Computed values

perovskite BaTiO₃ with 2 Ba replaced by Na and 2 Ti by Ta in a supercell of 8 formula units, stress-free SQS, one configuration, sp. gr. Cm, pseudocubic c ≥ b ≥ a
functional: PBEsol on r2SCAN+rVV10 geometries
remark: not checked against measurements
⟨Z*aa⟩ of Na: 1.19 e
site-averaged b-axis Born effective charge of sodium: 1.19 e
avg. Na Born effective charge (BEC, cc component): 1.17 e
⟨Z*aa⟩ of Ba: 2.74 e
site-averaged b-axis Born effective charge of barium: 2.74 e
avg. Ba Born effective charge (BEC, cc component): 2.82 e